| Crystal | Symmetry | System | Method | Remark | Electron band mass [m0] |
|---|---|---|---|---|---|
| GeSi3O8 | P2/m | - | GGA-PBEsol | - | 0.46 |
| Sr2MoO5 | I4mm | on the lattice of Ba2MoO5 | AM05 | - | 6.36 |
| C6H8O4 | P1 | at 4 GPa | LDA | doubtful | 2.41 |
| Zn8SeTe7 | R3m | - | r²SCAN | - | 0.17 |